{"compound": "cubic Cs2LiBiBr6", "space_group": "Fm-3m, cubic", "method": "PBE+D3", "calculated band-gap energy [eV]": 2.82}
{"compound": "hcp Ru", "space_group": "P63/mmc", "system": "at 2 GPa", "lab value": "Ru (hexagonal, P63/mmc) at ambient pressure: band gap 0 eV (a metal, no gap)", "method": "vdW-DF-cx", "calculated band-gap energy [eV]": 0.00}
{"compound": "tetragonal MgAg2GeTe4", "space_group": "I-4, tetragonal", "system": "(001) in-plane biaxial strain of -1.6%", "method": "GGA-PBEsol", "calculated band-gap energy [eV]": 0.26}
{"compound": "trigonal Li2AuCl3", "space_group": "P-3m1, trigonal", "method": "GGA-PBE", "calculated band-gap energy [eV]": 1.37}
{"compound": "monoclinic Ge6SiC5", "space_group": "Cm, monoclinic", "system": "at p = 8 GPa", "method": "r²SCAN", "calculated band-gap energy [eV]": 0.00}
{"compound": "tetragonal YLuIn2O6", "space_group": "I-42m, tetragonal", "method": "GGA-PBE", "calculated band-gap energy [eV]": 1.85}
{"compound": "monoclinic Li2H2SbCl", "space_group": "Pm, monoclinic", "system": "at p = 5 GPa", "method": "HSE", "calculated band-gap energy [eV]": 0.36}
{"compound": "orthorhombic Ru4IrNi3", "space_group": "Fmm2, orthorhombic", "system": "(010) in-plane biaxial strain of -3%", "method": "GGA-PBE", "calculated band-gap energy [eV]": 0.00}
{"compound": "tetragonal CaGa2", "space_group": "I41/amd, tetragonal", "method": "LDA", "calculated band-gap energy [eV]": 0.00}
{"compound": "hexagonal VHI", "space_group": "P63/mmc, hexagonal", "system": "at p = 8 GPa", "method": "GGA-PBEsol", "calculated band-gap energy [eV]": 0.00}
{"compound": "YTaO4", "space_group": "P-4m2", "system": "at 2 GPa", "lab value": "YTaO4 (phase not stated) at ambient pressure: optical gap 5.2 eV (luminescence excitation spectrum)", "method": "HSEsol", "calculated band-gap energy [eV]": 3.87}
{"compound": "rhombohedral ordered Mg0.5Zn0.5O", "space_group": "R-3m, rhombohedral", "lab value": "Mg0.5Zn0.5O (alloy): band gap 4.5 eV (film, metastable solid solution)", "method": "HSE06@PBE", "calculated band-gap energy [eV]": 4.81}
{"compound": "chalcopyrite CuInTe2", "lab value": "band gap 0.95 eV (chalcopyrite, 298 K)", "method": "GGA-PBEsol", "remark": "doubtful: the gap is so narrow that the bands may be crossed or inverted", "calculated band-gap energy [eV]": 0.05}
{"compound": "BaSb2Te4", "system": "sheet, on the lattice of PbSb2Te4", "method": "r²SCAN", "calculated band-gap energy [eV]": 1.16}
{"compound": "trigonal Mo3ReS4Se4", "space_group": "P3m1, trigonal", "system": "+2% biaxial (0001) strain at constant perpendicular cell length", "method": "PBE+D3(BJ)", "calculated band-gap energy [eV]": 0.00}
{"compound": "orthorhombic TiRuIr2O8", "space_group": "Cmm2, orthorhombic", "system": "uniaxial strain ε = -1.6% along [010]", "method": "GGA-PBE", "calculated band-gap energy [eV]": 0.00}